DFT results

According to r2SCAN+rVV10, C12H14N2O3S (space group #2) has an energy separation ΔE to the next valence band of 0.29 eV.